Computed values

## CsRbHgCl4 (P21/m)
r2SCAN+rVV10 results
number of 5p electrons per cesium atom in filled states: 6.0
mean energy of the filled cesium 5p states measured from the valence band edge: -6.42 eV
number of 4p electrons per rubidium atom in filled states: 6.0
mean energy of the filled rubidium 4p states measured from the valence band edge: -9.00 eV
number of 5d electrons per mercury atom in filled states: 10
mean energy of the filled mercury 5d states measured from the valence band edge: -5.34 eV

## KSbBr$_6$ (P4$_2$/m)
r2SCAN+rVV10 results
number of 3p electrons per potassium atom in filled states: 6.0
mean energy of the filled potassium 3p states measured from the valence band edge: -11.73 eV
number of 5s electrons per antimony atom in filled states: 1.4
mean energy of the filled antimony 5s states measured from the valence band edge: -9.68 eV
number of 5p electrons per antimony atom in filled states: 2.4
number of 4p electrons per bromine atom in filled states: 5.3

## C4H6AgN3O3S (P-1)
r2SCAN+rVV10 results
number of 2p electrons per nitrogen atom in filled states: 2.8
mean energy of the filled nitrogen 2p states measured from the valence band edge: -5.70 eV
number of 1s electrons per hydrogen atom in filled states: 0.6
mean energy of the filled hydrogen 1s states measured from the valence band edge: -5.03 eV
number of 3p electrons per sulfur atom in filled states: 3.7
mean energy of the filled sulfur 3p states measured from the valence band edge: -4.09 eV

## Sc$_2$Au$_2$Sn (P4/mbm)
DFT (r2SCAN) results
number of 5p electrons per tin atom in filled states: 3.1
centre of gravity of the occupied Sn 5p states with respect to the Fermi energy: -3.16 eV

## SnNb$_3$O$_6$ (P6$_3$/mcm)
DFT (r2SCAN) results
number of 2p electrons per oxygen atom in filled states: 4.8
centre of gravity of the occupied O 2p states with respect to the Fermi energy: -4.76 eV

## Bi2MgVO6 (P21/c)
r2SCAN+U results
number of 6s electrons per bismuth atom in filled states: 1.8
mean energy of the filled bismuth 6s states measured from the valence band edge: -9.09 eV
number of 6p electrons per bismuth atom in filled states: 1.3
mean energy of the filled bismuth 6p states measured from the valence band edge: -4.67 eV
number of 3d electrons per vanadium atom in filled states: 2.9
mean energy of the filled vanadium 3d states measured from the valence band edge: -3.35 eV

## La$_2$PdGa$_{10}$ (I4/mmm)
DFT (r2SCAN) results
number of 5d electrons per lanthanum atom in filled states: 2.1
centre of gravity of the occupied La 5d states with respect to the Fermi energy: -2.85 eV
number of 4f electrons per lanthanum atom in filled states: 0.2
centre of gravity of the occupied La 4f states with respect to the Fermi energy: -1.45 eV
number of 4d electrons per palladium atom in filled states: 9.2
centre of gravity of the occupied Pd 4d states with respect to the Fermi energy: -4.07 eV

## La$_3$PTe$_2$ (C2/c)
r2SCAN+rVV10 results
number of 5d electrons per lanthanum atom in filled states: 2.1
number of 4f electrons per lanthanum atom in filled states: 0.2
centre of gravity of the occupied La 4f states with respect to the Fermi energy: -2.26 eV
number of 3p electrons per phosphorus atom in filled states: 3.8
centre of gravity of the occupied P 3p states with respect to the Fermi energy: -2.69 eV
number of 5s electrons per tellurium atom in filled states: 1.6

## YCo$_2$Ga$_3$ (Cmcm)
DFT (r2SCAN) results
number of 4p electrons per gallium atom in filled states: 2.3
centre of gravity of the occupied Ga 4p states with respect to the Fermi energy: -3.55 eV

## Ca$_6$RuSb$_2$ (P$\bar{6}$2m)
r2SCAN+rVV10 results
number of 4d electrons per ruthenium atom in filled states: 8.3
centre of gravity of the occupied Ru 4d states with respect to the Fermi energy: -0.89 eV
number of 5s electrons per antimony atom in filled states: 1.8
centre of gravity of the occupied Sb 5s states with respect to the Fermi energy: -9.08 eV
number of 5p electrons per antimony atom in filled states: 4.9
centre of gravity of the occupied Sb 5p states with respect to the Fermi energy: -2.21 eV

## Bi3O4F (C2/c)
DFT (r2SCAN) results
number of 2p electrons per fluorine atom in filled states: 5.7
mean energy of the filled fluorine 2p states measured from the valence band edge: -3.31 eV

## CsH$_3$Se$_2$O$_8$ (P2$_1$/c)
DFT (r2SCAN) results
number of 5p electrons per cesium atom in filled states: 6.0
mean energy of the filled cesium 5p states measured from the valence band edge: -4.82 eV
number of 1s electrons per hydrogen atom in filled states: 0.4
mean energy of the filled hydrogen 1s states measured from the valence band edge: -6.88 eV
number of 4p electrons per selenium atom in filled states: 1.5
mean energy of the filled selenium 4p states measured from the valence band edge: -5.10 eV